DFT-HSE06 run on NaPaO3 (Pm-3m) finished: calculated band gap = 4.7 eV
DFT-r2SCAN run on Ba3Sb2O6 (P-1) finished: depth of the in-gap state of the self-trapped hole = 1.32 eV, self-trapping energy EST of a hole = 0.62 eV
DFT-r2SCAN run on In2ZnGeN4 (Pmn2_1) finished: bulk modulus B0 = 157 GPa
DFT-HSE06 run on Na6SrBr8 (Fm-3m) finished: calculated band gap = 5.5 eV